DFT results

crystal, symmetry, system, theory, result
AgScZr2, Pmm2, -, SevenNet-l3i5 (machine-learned potential), lowest optical phonon at the zone centre (negative if imaginary) 85.31 cm⁻¹
B2 nickel monoaluminide, Pm-3m, +1.5% shear strain between [110] and [001], r2SCAN meta-GGA, lowest optical phonon at the zone centre (negative if imaginary) 299.3 cm⁻¹
ordered NaAuSe1.5S0.5, Amm2, -, DFT (PBEsol), lowest optical phonon at the zone centre (negative if imaginary) -26.84 cm⁻¹
Ba3SnS4, Pmm2, at 2 GPa, DFT (PBEsol), lowest optical phonon at the zone centre (negative if imaginary) 40.95 cm⁻¹
CaLaNiCu, Amm2, -, r2SCAN meta-GGA, lowest optical phonon at the zone centre (negative if imaginary) 79.98 cm⁻¹
Zr4PdAu, P4/mmm, -, PET-OMat-S (machine-learned potential), lowest optical phonon at the zone centre (negative if imaginary) 62.33 cm⁻¹
SrSiTeO6, P-6c2, -, MACE-MPA-0 (machine-learned potential), lowest optical phonon at the zone centre (negative if imaginary) 55.13 cm⁻¹
LiZrIrPb, F-43m, -, HSE06 hybrid DFT, lowest optical phonon at the zone centre (negative if imaginary) 136.9 cm⁻¹
Ga2SiSe, I-42d, -, DFT-LDA, lowest optical phonon at the zone centre (negative if imaginary) 67.64 cm⁻¹
Au3In2GaO6, C2/m, -, r2SCAN meta-GGA, lowest optical phonon at the zone centre (negative if imaginary) 56.14 cm⁻¹
Ba2V3O9, P21, +1% biaxial strain in the (001) plane, SevenNet-0 (machine-learned potential), lowest optical phonon at the zone centre (negative if imaginary) 46.16 cm⁻¹
Hf2TiS6, P-3m1, -, r2SCAN+D3(BJ), lowest optical phonon at the zone centre (negative if imaginary) 20.57 cm⁻¹
LaLiSTe, R-3m, +1.5% biaxial strain in the (10-10) plane, SevenNet-0 (machine-learned potential), lowest optical phonon at the zone centre (negative if imaginary) 48.29 cm⁻¹
hafnium dioxide, P-3m1, -, DFT-LDA, lowest optical phonon at the zone centre (negative if imaginary) 307.4 cm⁻¹
PtSe2, R-3m, at 2 GPa, r2SCAN+D3(BJ), lowest optical phonon at the zone centre (negative if imaginary) 180.2 cm⁻¹
Sr5MgO6, C2/m, +3% biaxial strain in the (100) plane, DFT (PBEsol), lowest optical phonon at the zone centre (negative if imaginary) -120.8 cm⁻¹; mean electronic relative permittivity 3.892; long-wavelength refractive index (mean over directions) 1.973
In3GaAl2N6, P3m1, -2.4% biaxial strain in the (0001) plane, HSE06 hybrid DFT, lowest optical phonon at the zone centre (negative if imaginary) 53.74 cm⁻¹
ordered Mg0.25Cd0.75F2, Immm, -, r2SCAN meta-GGA, lowest optical phonon at the zone centre (negative if imaginary) 28.28 cm⁻¹; mean electronic relative permittivity 2.315; long-wavelength refractive index (mean over directions) 1.521
ordered Cd0.6Hg0.4S0.2Te0.8, Imm2, -, PET-OMAD-S (machine-learned potential), lowest optical phonon at the zone centre (negative if imaginary) 15.01 cm⁻¹; mean lattice thermal conductivity at 300 K 0.788 W/(m K); mean lattice thermal conductivity at 300 K with a single isotope of each element 0.792 W/(m K)
Cu2CdSiS2Te2, C2, -, DFT (PBEsol), lowest optical phonon at the zone centre (negative if imaginary) 50.12 cm⁻¹
Na2AcYS4, P2/m, -, HSE06 hybrid DFT, lowest optical phonon at the zone centre (negative if imaginary) 59.32 cm⁻¹
ordered Cd0.5Zn0.5Te, R3m, -, DFT (PBEsol), lowest optical phonon at the zone centre (negative if imaginary) 33.04 cm⁻¹
ordered Ba0.5Ca0.5As, P-6m2, -, vdW-DF3-opt1, lowest optical phonon at the zone centre (negative if imaginary) 97.60 cm⁻¹
In2AlSb3, Cm, -, r2SCAN meta-GGA, lowest optical phonon at the zone centre (negative if imaginary) 39.52 cm⁻¹
PtNiAgAl3, P4mm, -, r2SCAN meta-GGA, lowest optical phonon at the zone centre (negative if imaginary) 64.48 cm⁻¹
zincblende indium(III) nitride, -, "+1.6% biaxial strain in the (001) plane, other dimensions held", DFT (PBEsol), lowest optical phonon at the zone centre (negative if imaginary) 424.6 cm⁻¹
Ba2TiTaO6, P4/mmm, -, DFT (PBEsol), lowest optical phonon at the zone centre (negative if imaginary) 97.83 cm⁻¹; resistivity from phonons at 300 K (in the basal plane) 15.57 μΩ cm; resistivity from phonons at 300 K (along c) 17.02 μΩ cm; electron-phonon coupling constant λ 0.180; electrons' mean free path at 300 K 13.63 nm
Ba3Ta2O8, R-3m, -, HSE06 hybrid DFT, lowest optical phonon at the zone centre (negative if imaginary) -57.92 cm⁻¹
ZrNiCdAl, P-6m2, -, DFT (PBEsol), lowest optical phonon at the zone centre (negative if imaginary) 102.7 cm⁻¹
Sb2AlP2As, P-3m1, -, PET-OMat-S (machine-learned potential), lowest optical phonon at the zone centre (negative if imaginary) -100.3 cm⁻¹
Sc2GeSe, R-3m, +1.12% shear strain between [0001] and [1-100], HISS, lowest optical phonon at the zone centre (negative if imaginary) 136.5 cm⁻¹
NiAgAl, Cmcm, on the lattice of NiCuAl, r2SCAN meta-GGA, lowest optical phonon at the zone centre (negative if imaginary) 50.99 cm⁻¹